{"formula": "CdCr2GeO6", "sg": "R3, rhombohedral", "xc": "WC", "largest single-site spin moment (m_max) [Bohr magnetons]": 2.608}
{"formula": "Mg2CrN3", "sg": "C2/c", "case": "on the lattice of Mg2WN3", "xc": "DFT-HSE06", "largest single-site spin moment (m_max) [Bohr magnetons]": 1.073}
{"formula": "MnTe", "sg": "P6_3/mmc, hexagonal", "case": "-1% equibiaxial strain in (0001)", "xc": "DFT-HSE06", "largest single-site spin moment (m_max) [Bohr magnetons]": 4.304, "measured": "unstrained MnTe (NiAs type, P63/mmc): ordered moment = 5 μB (for Mn)"}
{"formula": "MoSbF6", "sg": "R-3", "case": "on the lattice of MoBiF6", "xc": "WC", "largest single-site spin moment (m_max) [Bohr magnetons]": 1.689}